Q: What does rVV10 give for TiSnPtS6 (space group P3m1) (+5.4% shear strain between [1-100] and [11-20])?
A: The τ is 2.683 GPa.

Q: What does r2SCAN give for AgBiOTe (space group P4/nmm) (+2.25% shear strain between [001] and [110]) (remark: doubtful: the cell may not be fully relaxed)?
A: The τ is 0.551 GPa.

Q: What does HSE06 give for Pt2NiGa (space group P4/mmm) (+6.75% shear strain between [001] and [100])?
A: The τ is 6.330 GPa.

Q: What does HISS give for Mo2Ru3Ni (space group P-6m2) (+6.75% shear strain between [11-20] and [1-100]) (remark: doubtful)?
A: The τ is 6.721 GPa.

Task: estimate the optB88-vdW result for Ir2SnPb3 (space group Pn-3m) (+4.5% shear strain between [001] and [110]).
Answer: τ 0.734 GPa

Q: What does SevenNet-l3i5+D3(BJ) (machine-learned potential) give for InSbF6 (space group C2/m) (+1.5% shear strain between [100] and [010])?
A: The τ is -0.069 GPa.